strontium tin oxide Sr₃Sn₂O₇ (space group Cmcm), S_O defect (site 2 of 4), 1 of 14 replaced by DFT-r2SCAN → lattice constant a 20.45 Å, lattice constant b 5.954 Å, lattice constant c 5.966 Å, mean distance from the doped site to its 2 nearest neighbours 2.366 Å, change in volume per atom 5.894 %
lanthanum lutetium scandium oxide La₂LuScO₆ (space group P6̄m2), Cl_O defect (next to 3 Lu), 1 of 24 replaced by r2SCAN+D3(BJ)-ATM → net spin moment of the cell 1 μB, largest spin moment on one atom 0.060 μB
MgIn2P2 (space group P63/mmc) by r2SCAN+SOC → density of states within about 0.4 eV of the Fermi level 0.043 states/eV per atom
Ag2Au6Sn (space group Imm2) by DFT-r2SCAN → energy of formation -0.03 eV/atom
lithium tin fluoride Li₂SnF₆ (space group P4₂/mnm) by PET-OMat-S+D3(BJ) (machine-learned potential) → volume 11.5 Å³/atom
intermetallic IrRh₂Co₃Ni₂ (space group C2/m) by DFT-PBEsol → energy of formation 0.05 eV/atom
In₄GaP₄Sb (space group Imm2) by DFT-r2SCAN → lattice constant a 4.198 Å, lattice constant b 4.200 Å, lattice constant c 29.80 Å, density 4.897 g/cm³, mean distance to the nearest neighbour 2.546 Å, shortest distance between two atoms 2.440 Å
intermetallic Ti₆Ta₂Mo (space group P3̄), (0001) surface plane, 5.6 Å thick film by DFT-HSE06 → computed band gap 0.00 eV
intermetallic Mn₂FeAl₃ (space group P4/mmm), (110) surface plane, 4.0 Å thick film by DFT-HSE06 (remark: doubtful) → work function 4.51 eV
Cs2ThH2S4 (space group P-1), (110) surface, 13.1 Å film by DFT-HSE06 → electron affinity 1.80 eV
vanadium telluride VTe₂ (space group P6̄m2), Sb_Te defect (site 1 of 4), 4.17% Sb doping by MGGAC → density of states within about 0.4 eV of the Fermi level 0.393 states/eV per atom, spin polarisation near the Fermi level 67.02 %, net spin moment of the cell 13.07 μB, largest spin moment on one atom 1.550 μB
theta-Al₂O₃ by DFT (LDA) → energy of formation -3.35 eV/atom; vs experiment: Al2O3 (α (corundum), R-3c): formation enthalpy = -3.4612 eV/atom (298 K)
copper nickel tin oxide Cu₂NiSnO₄ (space group P2/m), neutral V_Ni defect, calculated in a cell of 32 atoms by N12 → net spin moment of the cell 4.001 μB, largest spin moment on one atom 1.371 μB
titanium nickel carbide TiNiC (space group P6̄2m), neutral V_Ni defect, calculated in a cell of 27 atoms by DFT-r2SCAN → mean outward shift of the defect site's first shell of neighbours 0.068 Å, largest shift of a host atom 0.100 Å
scandium zinc oxide Sc₃ZnO (space group Pm3̄m) by HSE12 → density of states within about 0.4 eV of the Fermi level 0.328 states/eV per atom
Ag₄CdHgSi₂Se₂Te₆ (space group Cm) by TASK → computed band gap 0.69 eV
AlB2-type ScB2 (space group P6/mmm), K substituting for Sc, 1 in 8 by vdW-DF3-opt1 (remark: doubtful: it includes the strain energy of another functional's geometry) → substitution energy 6.96 eV
niobium aluminum carbide Nb₄AlC₃ (space group P6₃/mmc), Mo_Nb defect (3-fold site), 12.5% Mo doping by WC → density of states within about 0.4 eV of the Fermi level 0.365 states/eV per atom
FeSi2 (space group P4/mmm), (001) surface, 5.1 Å film by DFT (LDA) (remark: doubtful: it includes the strain energy of another functional's geometry) → surface energy 2.32 J/m2
Ag₃Cu₃P₂S₈ (space group P1), Zn_Cu defect (site 2 of 3), 1 of 6 replaced by evGW@r2SCAN → computed gap between filled and empty levels 0.860 eV
CaSn2Br6 (space group C2/m), sheet, 2 layers by rVV10 → mean electron mass 0.42 m_e
zircon-type TbVO₄ by DFT-HSE06 → net moment 1.00 μB/atom
Fr5AuBr4 (space group Fmmm), Se substituting for Br (site 2 of 2), 1 in 12 by DFT-r2SCAN → substitution energy 2.96 eV
barium cadmium phosphide Ba₂CdP₂ (space group Cmc2₁) by DFT-PBEsol (remark: without LO-TO splitting) → top optical phonon 245 cm-1